{"formula": "GePRu2Sr", "sg": "I4mm", "xc": "MS-PBEl", "formation energy from the elements [eV per atom]": -0.69}
{"formula": "Cu3Au-type MnPt3", "experiment": "saturation moment per atom 1.01 μB (Cu3Au type, 0 K, ordered state)", "xc": "r2SCAN+rVV10", "total magnetic moment per atom [μ_B/atom]": 1.15}
{"formula": "C5Nb2Si2Ti", "sg": "P3m1", "xc": "SevenNet-0 (machine-learned potential)", "volume per atom [Å³/atom]": 12.4}
{"formula": "Hf2Se3Te", "sg": "P3m1", "case": "-2.25% uniaxial strain along [1-100]", "xc": "optB88-vdW", "density of states N(E) averaged over approximately EF ± 0.2 eV [states/eV per atom]": 0.189}
{"formula": "Cu6MoNb", "sg": "P4/mmm", "xc": "PBEsol", "bulk modulus B0 [GPa]": 192}
{"formula": "As4Ga5P", "sg": "I-4m2", "xc": "r2SCAN", "electron band mass [m_0]": 0.07}
{"formula": "CuLaMgP2", "sg": "P3m1", "xc": "PET-OMAD-S (machine-learned potential)", "formation energy from the elements [eV per atom]": -0.92}
{"formula": "Cd2Sn2NAs3", "sg": "C2", "xc": "SOGGA", "calculated energy gap [eV]": 0.00}